compound  space group  system  method  remark  result
B-Ta2O5  C2/c  Y_Ta defect  r²SCAN with HSE06 band edges + a polaron self-interaction correction  a charge may not be stable  zero-phonon line (ZPL) for electron capture at q = -1 3.56 eV; E_rel (e⁻ capture at q = -1) 1.39 eV; mean phonon energy of the q → q − 1 electron-capture transition with q = -1 54 meV; S (Huang–Rhys, lower bound) for e⁻ capture at q = -1 25.7; classical barrier height Eb for radiationless electron capture at defect charge -1 0.85 eV; FWHM at 300 K of the luminescence from electron capture by a centre of charge -1 0.73 eV
ordered Sc0.125Al0.875N  Cm  Ta_Al defect, alloy with ordered site occupancy, 2a crystallographic site with 4 adjacent nitrogen atoms, 1.91 Å away on average  HSE06  -  0–0 transition energy for hole capture starting from charge state +1 3.29 eV; reorganisation energy λ for hole capture by a centre of charge +1 0.80 eV; mean phonon energy of the q → q + 1 hole-capture transition with q = +1 82 meV; lower bound on the electron–phonon coupling strength (Huang–Rhys S) for hole capture at defect charge +1 9.8; classical barrier height Eb for nonradiative h⁺ capture at q = +1 1.95 eV; luminescence band maximum for radiative capture of a hole by the defect with charge +1 2.49 eV
zinc-blende GaAs  F-43m  W_i defect  HSE06  a lower state may be missing; this method missed its lab check on levels  zero-phonon line (ZPL) for electron capture at q = +2 0.90 eV; E_rel (e⁻ capture at q = +2) 0.14 eV; mean phonon energy of the q → q − 1 electron-capture transition with q = +2 22 meV; S (Huang–Rhys, lower bound) for e⁻ capture at q = +2 6.6; classical barrier height Eb for radiationless electron capture at defect charge +2 0.98 eV; luminescence band maximum for radiative capture of an electron by the defect with charge +2 0.75 eV
3C-SiC  -  W_C defect  DD-RSH-CAM  -  0–0 transition energy for hole capture starting from charge state +1 1.50 eV; reorganisation energy λ for hole capture by a centre of charge +1 0.35 eV; mean phonon energy of the q → q + 1 hole-capture transition with q = +1 67 meV; lower bound on the electron–phonon coupling strength (Huang–Rhys S) for hole capture at defect charge +1 5.2; classical barrier height Eb for nonradiative h⁺ capture at q = +1 0.92 eV; luminescence band maximum for radiative capture of a hole by the defect with charge +1 1.14 eV
α-Al2O3  R-3c  bismuth on the aluminum site  HSE06  -  zero-phonon line (ZPL) for electron capture at q = +1 5.33 eV; E_rel (e⁻ capture at q = +1) 1.22 eV; mean phonon energy of the q → q − 1 electron-capture transition with q = +1 92 meV; S (Huang–Rhys, lower bound) for e⁻ capture at q = +1 13.2; classical barrier height Eb for radiationless electron capture at defect charge +1 3.48 eV; luminescence band maximum for radiative capture of an electron by the defect with charge +1 4.12 eV
rhombohedral AlF3  -  Cu_Al defect  r²SCAN with HSE06 band edges  this method missed its lab check on levels  zero-phonon line (ZPL) for electron capture at q = 0 5.95 eV; E_rel (e⁻ capture at q = 0) 1.42 eV; mean phonon energy of the q → q − 1 electron-capture transition with q = 0 83 meV; S (Huang–Rhys, lower bound) for e⁻ capture at q = 0 17.1; classical barrier height Eb for radiationless electron capture at defect charge 0 3.61 eV; FWHM at 300 K of the luminescence from electron capture by a centre of charge 0 0.84 eV
cubic SrTiO3  Pm-3m  Cu on Ti's site  HSE06  this method missed its lab check on levels  zero-phonon line (ZPL) for electron capture at q = -1 2.17 eV; E_rel (e⁻ capture at q = -1) 0.98 eV; mean phonon energy of the q → q − 1 electron-capture transition with q = -1 85 meV; S (Huang–Rhys, lower bound) for e⁻ capture at q = -1 11.5; classical barrier height Eb for radiationless electron capture at defect charge -1 0.36 eV; luminescence band maximum for radiative capture of an electron by the defect with charge -1 1.19 eV
CuAu-ordered Ga0.5Al0.5As  P-4m2  Pt_Ga defect, alloy with an ordered atomic arrangement  r²SCAN with HSE06 band edges  -  zero-phonon line (ZPL) for electron capture at q = 0 0.96 eV; E_rel (e⁻ capture at q = 0) 0.12 eV; mean phonon energy of the q → q − 1 electron-capture transition with q = 0 31 meV; S (Huang–Rhys, lower bound) for e⁻ capture at q = 0 4.0; classical barrier height Eb for radiationless electron capture at defect charge 0 1.43 eV; FWHM at 300 K of the luminescence from electron capture by a centre of charge 0 0.20 eV
ZrO2  P42/nmc  interstitial Na  r²SCAN with HSE06 band edges + a polaron self-interaction correction  a lower state may be missing  0–0 transition energy for hole capture starting from charge state 0 5.24 eV; reorganisation energy λ for hole capture by a centre of charge 0 0.67 eV; mean phonon energy of the q → q + 1 hole-capture transition with q = 0 71 meV; lower bound on the electron–phonon coupling strength (Huang–Rhys S) for hole capture at defect charge 0 9.4; classical barrier height Eb for nonradiative h⁺ capture at q = 0 7.77 eV; photoluminescence linewidth at 300 K for recombination of a valence-band hole with the defect in charge state 0 0.55 eV
2H-WSe2  -  B_i defect  DD-RSH-CAM  a lower state may be missing; a charge may not be stable; this method missed its lab check on levels  0–0 transition energy for hole capture starting from charge state -1 0.80 eV; reorganisation energy λ for hole capture by a centre of charge -1 0.27 eV; mean phonon energy of the q → q + 1 hole-capture transition with q = -1 55 meV; classical barrier height Eb for nonradiative h⁺ capture at q = -1 0.25 eV; luminescence band maximum for radiative capture of a hole by the defect with charge -1 0.53 eV; photoluminescence linewidth at 300 K for recombination of a valence-band hole with the defect in charge state -1 0.33 eV
2H-MoTe2  -  Zr_Mo defect  HSE06  -  0–0 transition energy for hole capture starting from charge state -2 0.65 eV; reorganisation energy λ for hole capture by a centre of charge -2 0.06 eV; luminescence band maximum for radiative capture of a hole by the defect with charge -2 0.59 eV; photoluminescence linewidth at 300 K for recombination of a valence-band hole with the defect in charge state -2 0.13 eV
ordered Ga0.125Al0.875N  Cm  B_i defect, alloy with an ordered atomic arrangement  r²SCAN with HSE06 band edges  a lower state may be missing; an unsure finite-size correction  zero-phonon line (ZPL) for electron capture at q = +3 2.90 eV; E_rel (e⁻ capture at q = +3) 1.06 eV; mean phonon energy of the q → q − 1 electron-capture transition with q = +3 71 meV; S (Huang–Rhys, lower bound) for e⁻ capture at q = +3 15.0; classical barrier height Eb for radiationless electron capture at defect charge +3 0.80 eV; FWHM at 300 K of the luminescence from electron capture by a centre of charge +3 0.69 eV
zinc-blende AlSb  -  Fe_i defect  HSE06  a lower state may be missing; this method missed its lab check on levels  0–0 transition energy for hole capture starting from charge state 0 1.33 eV; reorganisation energy λ for hole capture by a centre of charge 0 0.10 eV; luminescence band maximum for radiative capture of a hole by the defect with charge 0 1.23 eV; photoluminescence linewidth at 300 K for recombination of a valence-band hole with the defect in charge state 0 0.17 eV
wurtzite AlN  P63mc  interstitial Ru  r²SCAN with HSE06 band edges  a lower state may be missing; an unsure finite-size correction  0–0 transition energy for hole capture starting from charge state +1 3.49 eV; reorganisation energy λ for hole capture by a centre of charge +1 1.37 eV; mean phonon energy of the q → q + 1 hole-capture transition with q = +1 56 meV; classical barrier height Eb for nonradiative h⁺ capture at q = +1 0.82 eV; photoluminescence linewidth at 300 K for recombination of a valence-band hole with the defect in charge state +1 0.73 eV
ordered Hf0.5Zr0.5O2  Cmmm  La_Zr defect  r²SCAN with HSE06 band edges + a polaron self-interaction correction  this method missed its lab check on levels  zero-phonon line (ZPL) for electron capture at q = 0 4.73 eV; E_rel (e⁻ capture at q = 0) 1.19 eV; mean phonon energy of the q → q − 1 electron-capture transition with q = 0 49 meV; S (Huang–Rhys, lower bound) for e⁻ capture at q = 0 24.3; classical barrier height Eb for radiationless electron capture at defect charge 0 2.62 eV; FWHM at 300 K of the luminescence from electron capture by a centre of charge 0 0.66 eV
2H-MoSe2  P63/mmc  interstitial N  DD-RSH-CAM  a lower state may be missing; this method missed its lab check on levels  zero-phonon line (ZPL) for electron capture at q = 0 0.71 eV; E_rel (e⁻ capture at q = 0) 0.15 eV; mean phonon energy of the q → q − 1 electron-capture transition with q = 0 23 meV; S (Huang–Rhys, lower bound) for e⁻ capture at q = 0 6.4; classical barrier height Eb for radiationless electron capture at defect charge 0 0.55 eV; luminescence band maximum for radiative capture of an electron by the defect with charge 0 0.57 eV
B1 MgO  -  Ag_i defect  DD-RSH-CAM  a lower state may be missing; this method missed its lab check on levels  zero-phonon line (ZPL) for electron capture at q = +2 6.54 eV; E_rel (e⁻ capture at q = +2) 1.49 eV; mean phonon energy of the q → q − 1 electron-capture transition with q = +2 72 meV; classical barrier height Eb for radiationless electron capture at defect charge +2 4.27 eV; luminescence band maximum for radiative capture of an electron by the defect with charge +2 5.05 eV; FWHM at 300 K of the luminescence from electron capture by a centre of charge +2 0.82 eV
c-BN  -  As_N defect  HSE06  -  zero-phonon line (ZPL) for electron capture at q = +1 5.02 eV; E_rel (e⁻ capture at q = +1) 0.76 eV; mean phonon energy of the q → q − 1 electron-capture transition with q = +1 135 meV; S (Huang–Rhys, lower bound) for e⁻ capture at q = +1 5.6; classical barrier height Eb for radiationless electron capture at defect charge +1 6.02 eV; luminescence band maximum for radiative capture of an electron by the defect with charge +1 4.27 eV
zinc-blende ZnSe  F-43m  Cu_Zn defect  r²SCAN with HSE06 band edges + a polaron self-interaction correction  this method missed its lab check on levels  zero-phonon line (ZPL) for electron capture at q = 0 1.30 eV; E_rel (e⁻ capture at q = 0) 0.21 eV; mean phonon energy of the q → q − 1 electron-capture transition with q = 0 22 meV; S (Huang–Rhys, lower bound) for e⁻ capture at q = 0 9.8; classical barrier height Eb for radiationless electron capture at defect charge 0 1.40 eV; FWHM at 300 K of the luminescence from electron capture by a centre of charge 0 0.25 eV
YAG (Y3Al5O12)  -  Mo_Al defect, at the 16a Wyckoff position with 6 O nearest neighbours, average distance 1.92 Å  HSE06  -  0–0 transition energy for hole capture starting from charge state 0 3.51 eV; reorganisation energy λ for hole capture by a centre of charge 0 1.07 eV; mean phonon energy of the q → q + 1 hole-capture transition with q = 0 80 meV; lower bound on the electron–phonon coupling strength (Huang–Rhys S) for hole capture at defect charge 0 13.4; classical barrier height Eb for nonradiative h⁺ capture at q = 0 1.40 eV; luminescence band maximum for radiative capture of a hole by the defect with charge 0 2.44 eV
zinc-blende BP  F-43m  Mo on B's site  DD-RSH-CAM  -  zero-phonon line (ZPL) for electron capture at q = +1 1.15 eV; E_rel (e⁻ capture at q = +1) 0.12 eV; mean phonon energy of the q → q − 1 electron-capture transition with q = +1 66 meV; S (Huang–Rhys, lower bound) for e⁻ capture at q = +1 1.8; classical barrier height Eb for radiationless electron capture at defect charge +1 2.16 eV; luminescence band maximum for radiative capture of an electron by the defect with charge +1 1.03 eV
B-Nb2O5  C2/c  S on O's site, on the 8f site with 2 Nb neighbours at a mean 1.94 Å  r²SCAN with HSE06 band edges  -  0–0 transition energy for hole capture starting from charge state +4 2.09 eV; reorganisation energy λ for hole capture by a centre of charge +4 1.32 eV; mean phonon energy of the q → q + 1 hole-capture transition with q = +4 71 meV; classical barrier height Eb for nonradiative h⁺ capture at q = +4 0.11 eV; photoluminescence linewidth at 300 K for recombination of a valence-band hole with the defect in charge state +4 0.77 eV
diamond (C)  -  K_i defect  r²SCAN with HSE06 band edges  the carriers may be the host's own; a lower state may be missing; not converged with the cell's size  0–0 transition energy for hole capture starting from charge state 0 2.77 eV; reorganisation energy λ for hole capture by a centre of charge 0 0.16 eV; mean phonon energy of the q → q + 1 hole-capture transition with q = 0 99 meV; lower bound on the electron–phonon coupling strength (Huang–Rhys S) for hole capture at defect charge 0 1.6; classical barrier height Eb for nonradiative h⁺ capture at q = 0 10.55 eV; photoluminescence linewidth at 300 K for recombination of a valence-band hole with the defect in charge state 0 0.30 eV
cubic In2O3  -  W_In defect, Wyckoff 24d, CN = 6 (O), d_avg = 2.19 Å  r²SCAN with HSE06 band edges + a polaron self-interaction correction  a lower state may be missing  0–0 transition energy for hole capture starting from charge state +2 2.01 eV; reorganisation energy λ for hole capture by a centre of charge +2 0.85 eV; mean phonon energy of the q → q + 1 hole-capture transition with q = +2 72 meV; lower bound on the electron–phonon coupling strength (Huang–Rhys S) for hole capture at defect charge +2 11.8; classical barrier height Eb for nonradiative h⁺ capture at q = +2 0.39 eV; photoluminescence linewidth at 300 K for recombination of a valence-band hole with the defect in charge state +2 0.62 eV
γ-InSe  R3m  Mo_i defect  DD-RSH-CAM  a lower state may be missing; this method missed its lab check on levels  0–0 transition energy for hole capture starting from charge state +1 0.86 eV; reorganisation energy λ for hole capture by a centre of charge +1 0.22 eV; mean phonon energy of the q → q + 1 hole-capture transition with q = +1 18 meV; lower bound on the electron–phonon coupling strength (Huang–Rhys S) for hole capture at defect charge +1 11.9; classical barrier height Eb for nonradiative h⁺ capture at q = +1 0.48 eV; luminescence band maximum for radiative capture of a hole by the defect with charge +1 0.64 eV
ordered In0.125Al0.875N  Cm  Mo_In defect, alloy with an ordered atomic arrangement  HSE06  -  zero-phonon line (ZPL) for electron capture at q = +2 2.89 eV; E_rel (e⁻ capture at q = +2) 0.80 eV; mean phonon energy of the q → q − 1 electron-capture transition with q = +2 98 meV; S (Huang–Rhys, lower bound) for e⁻ capture at q = +2 8.2; classical barrier height Eb for radiationless electron capture at defect charge +2 1.37 eV; luminescence band maximum for radiative capture of an electron by the defect with charge +2 2.09 eV
wurtzite CdS  P63mc  interstitial Ti  r²SCAN+rVV10 with HSE06 band edges  a lower state may be missing; an unsure finite-size correction  zero-phonon line (ZPL) for electron capture at q = +3 1.48 eV; E_rel (e⁻ capture at q = +3) 0.45 eV; mean phonon energy of the q → q − 1 electron-capture transition with q = +3 30 meV; S (Huang–Rhys, lower bound) for e⁻ capture at q = +3 14.8; classical barrier height Eb for radiationless electron capture at defect charge +3 0.59 eV; FWHM at 300 K of the luminescence from electron capture by a centre of charge +3 0.38 eV
Al7BN8  Cm  Sb on Al's site, an ordered alloy, on the 4b site with 4 N neighbours at a mean 1.90 Å  DD-RSH-CAM  a charge may not be stable  0–0 transition energy for hole capture starting from charge state +1 3.38 eV; reorganisation energy λ for hole capture by a centre of charge +1 1.42 eV; mean phonon energy of the q → q + 1 hole-capture transition with q = +1 71 meV; lower bound on the electron–phonon coupling strength (Huang–Rhys S) for hole capture at defect charge +1 20.0; classical barrier height Eb for nonradiative h⁺ capture at q = +1 0.68 eV; luminescence band maximum for radiative capture of a hole by the defect with charge +1 1.96 eV
β-Si3N4  -  Au_Si defect  DD-RSH-CAM  -  zero-phonon line (ZPL) for electron capture at q = -1 4.01 eV; E_rel (e⁻ capture at q = -1) 0.72 eV; mean phonon energy of the q → q − 1 electron-capture transition with q = -1 97 meV; classical barrier height Eb for radiationless electron capture at defect charge -1 3.75 eV; luminescence band maximum for radiative capture of an electron by the defect with charge -1 3.29 eV; FWHM at 300 K of the luminescence from electron capture by a centre of charge -1 0.64 eV
trigonal Te  P3121  Ru_i defect  DD-RSH-CAM  an unsure finite-size correction; a lower state may be missing; a charge may not be stable; this method missed its lab check on levels  zero-phonon line (ZPL) for electron capture at q = +1 0.26 eV; E_rel (e⁻ capture at q = +1) 0.08 eV; luminescence band maximum for radiative capture of an electron by the defect with charge +1 0.18 eV; FWHM at 300 K of the luminescence from electron capture by a centre of charge +1 0.15 eV
ordered GeSe0.75S0.25  P-1  B_i defect, alloy with an ordered atomic arrangement  r²SCAN+rVV10 with HSE06 band edges  a lower state may be missing; a charge may not be stable  0–0 transition energy for hole capture starting from charge state -2 0.86 eV; reorganisation energy λ for hole capture by a centre of charge -2 0.22 eV; mean phonon energy of the q → q + 1 hole-capture transition with q = -2 28 meV; lower bound on the electron–phonon coupling strength (Huang–Rhys S) for hole capture at defect charge -2 7.9; classical barrier height Eb for nonradiative h⁺ capture at q = -2 0.46 eV; photoluminescence linewidth at 300 K for recombination of a valence-band hole with the defect in charge state -2 0.26 eV
diamond cubic Si  Fd-3m  Sr on Si's site  HSE06  not converged with the cell's size  zero-phonon line (ZPL) for electron capture at q = +1 0.65 eV; E_rel (e⁻ capture at q = +1) 0.06 eV; luminescence band maximum for radiative capture of an electron by the defect with charge +1 0.59 eV; FWHM at 300 K of the luminescence from electron capture by a centre of charge +1 0.13 eV